{"formula": "amorphous HfO2 with 6.7 OH per nm²", "case": "reaction O-H* + HfCpCl3 → O-Hf(C5H5)Cl2* + HCl (HfCpCl3 = trichloro(cyclopentadienyl)hafnium) at a full inhibitor layer of butanethiol (bound by BuSH + OH* → C4H9S* + H2O; 3.3 per nm²), 1.19 nm² cell, gas at 10 Pa", "xc": "transition-state theory on rev-vdW-DF2//r2SCAN+rVV10", "remark": "not checked against measurements; from a constrained structure, not a true saddle; one patch of a glass that a learned potential made; with estimated vibrations", "log10 of the net rate per site in s⁻¹ at 150 °C, ignoring competing reactions": -1.3, "log10 of the net rate per site in s⁻¹ at 250 °C, ignoring competing reactions": -1.6, "log10 of the net rate per site in s⁻¹ at 350 °C, ignoring competing reactions": -1.7}
{"formula": "bare W(110)", "case": "reaction WOCl4 → WOCl3* + Cl* at a full inhibitor layer of aniline (bound by aniline → C6H6N* + ½ H2; 2.7 per nm²), 1.48 nm² cell, gas at 10 Pa", "xc": "transition-state theory on rev-vdW-DF2//r2SCAN+rVV10", "remark": "not checked against measurements; each molecule is taken to wait as the bound ion; from a constrained structure, not a true saddle; the adsorbed precursor is ionized, so this holds only at about one per cell; the product can fall back, so it assumes a further step that takes 1 s; with estimated vibrations", "log10 of the net rate per site in s⁻¹ at 250 °C, ignoring competing reactions": 0.3, "log10 of the net rate per site in s⁻¹ at 400 °C, ignoring competing reactions": -1.5, "log10 of the net rate per site in s⁻¹ at 550 °C, ignoring competing reactions": -3.7}
{"formula": "TiN (100), bare", "case": "reaction RuCpEt(CO)2 → Ru(C5H5)(CO)2* + Et* (RuCpEt(CO)2 = dicarbonyl(cyclopentadienyl)(ethyl)ruthenium) at a full inhibitor layer of aniline (bound by aniline → C6H6N* + ½ H2; 4.5 per nm²), 1.78 nm² cell, gas at 10 Pa", "xc": "transition-state theory on optB88-vdW//r2SCAN+rVV10", "remark": "not checked against measurements; from a constrained structure, not a true saddle; the final products' energy is unknown; the inhibitors move aside, over an unknown barrier; with estimated vibrations", "log10 of the net rate per site in s⁻¹ at 150 °C, ignoring competing reactions": -46.4, "log10 of the net rate per site in s⁻¹ at 250 °C, ignoring competing reactions": -37.6, "log10 of the net rate per site in s⁻¹ at 350 °C, ignoring competing reactions": -31.6}
{"formula": "Ru (0001), bare", "case": "reaction Ru(EtCp)2 → C14H17Ru* + H* (by C-H scission; Ru(EtCp)2 = bis(ethylcyclopentadienyl)ruthenium) at a full inhibitor layer of 1-hexene (bound by BuCHCH2 → C6H11* + ½ H2; 4.4 per nm²), less one molecule per cell,, 1.57 nm² cell, gas at 10 Pa", "xc": "transition-state theory on r2SCAN+rVV10", "remark": "not checked against measurements; an unconfirmed saddle; assumes that the H is carried off; with estimated vibrations", "log10 of the net rate per site in s⁻¹ at 150 °C, ignoring competing reactions": 4.0, "log10 of the net rate per site in s⁻¹ at 250 °C, ignoring competing reactions": 3.2, "log10 of the net rate per site in s⁻¹ at 350 °C, ignoring competing reactions": 2.5}